Computed values

DFT-PBEsol run on Sn₅Se₆ (C2/m), substitutional In impurity at the Sn site (In_{Sn}) (site 3 of 3), with 5% indium finished: density of electronic states g(E) within roughly 0.4 eV on either side of the Fermi level = 0.397 states/eV per atom
DFT-HSE06 run on Cu₂Pd₆Ge (P-62m), neutral Cu-on-Pd antisite (Cu_{Pd}) (13-fold site), supercell size: 27 atoms finished: density of electronic states g(E) within roughly 0.4 eV on either side of the Fermi level = 0.302 states/eV per atom
DFT-r2SCAN run on BiCuBa (P-6m2) finished: density of electronic states g(E) within roughly 0.4 eV on either side of the Fermi level = 0.276 states/eV per atom
HISS run on Ge₁₄Sb₂Se₁₉ (P1), middle dopant pair finished: density of electronic states g(E) within roughly 0.4 eV on either side of the Fermi level = 0.303 states/eV per atom
DFT-PBEsol run on black P finished: density of electronic states g(E) within roughly 0.4 eV on either side of the Fermi level = 0.085 states/eV per atom
DFT-PBEsol run on TiAl3-type Pt₃V, substitutional Fe impurity at the Pt site (Fe_{Pt}) (site 2 of 2), on 1 of 24 sublattice sites (remark: doubtful: the cells may be in different spin or electronic states, so their differences needn't come from the stated change) finished: density of electronic states g(E) within roughly 0.4 eV on either side of the Fermi level = 0.930 states/eV per atom, spin polarisation of the electronic states near the Fermi level = 25.02 %, net μ_spin per cell = 1.468 μ_B, maximum atom-resolved spin moment = 2.616 μ_B
DFT (LDA) run on Al₈Si (I4/mmm) finished: density of electronic states g(E) within roughly 0.4 eV on either side of the Fermi level = 0.403 states/eV per atom
DFT-r2SCAN run on Cu₂BaO₃ (P2/m) finished: density of electronic states g(E) within roughly 0.4 eV on either side of the Fermi level = 0.298 states/eV per atom
N12 run on CsCl-type GaCo, substitutional Au impurity at the Co site (Au_{Co}), on 1 of 16 sublattice sites finished: density of electronic states g(E) within roughly 0.4 eV on either side of the Fermi level = 0.576 states/eV per atom, spin polarisation of the electronic states near the Fermi level = 15.44 %, net μ_spin per cell = 4.288 μ_B, maximum atom-resolved spin moment = 0.326 μ_B
HSEsol+SOC run on HfZrV4 (F-43m), neutral Hf vacancy, 24-atom cell finished: density of electronic states g(E) within roughly 0.4 eV on either side of the Fermi level = 0.933 states/eV per atom
mBEEF run on AgHf₂S₄ (Fd-3m), substitutional Au impurity at the Ag site (Au_{Ag}), with 25% gold finished: density of electronic states g(E) within roughly 0.4 eV on either side of the Fermi level = 0.373 states/eV per atom
DFT-r2SCAN run on AlCu₂Ti₃ (P4/mmm) finished: density of electronic states g(E) within roughly 0.4 eV on either side of the Fermi level = 0.999 states/eV per atom
r2SCAN+D3(BJ)-ATM+SOC run on 4Hb-TaS₂, substitutional Sb impurity at the S site (Sb_{S}) (site 1 of 2), on 1 of 24 sublattice sites finished: density of electronic states g(E) within roughly 0.4 eV on either side of the Fermi level = 0.495 states/eV per atom
DFT-HSE06 run on Sn₂GaTi₆ (P31m), neutral interstitial H (Hᵢ), supercell size: 27 atoms finished: density of electronic states g(E) within roughly 0.4 eV on either side of the Fermi level = 0.529 states/eV per atom
DFT (LDA) run on Au₅Ta (Amm2), substitutional Hf impurity at the Ta site (Hf_{Ta}), on 1 of 6 sublattice sites finished: density of electronic states g(E) within roughly 0.4 eV on either side of the Fermi level = 0.506 states/eV per atom
HSE12 run on Pt₄HfSe₁₀ (P-3m1), neutral Pt self-interstitial (Ptᵢ), supercell size: 45 atoms finished: density of electronic states g(E) within roughly 0.4 eV on either side of the Fermi level = 0.064 states/eV per atom